Q: What does r2SCAN+rVV10 give for rutile SnO<sub>2</sub> (110), bare to start, with adsorbed H at 14.0 per nm² (1.29 nm² surface cell) (remark: a rebuilt layer, which a real surface needn't reach; electrons probably enter the slab's conduction band, so it's sensitive to the cell and method; from a provisional projection; sensitive to the slab's thickness)?
A: The mean ICOHP of the intact back bonds to Sn before the modification (lifted surface O bonded to 2 H of the added atoms) is -6.07 eV and the mean ICOHP of the intact back bonds to Sn after the modification (lifted surface O bonded to 2 H of the added atoms) is -2.99 eV.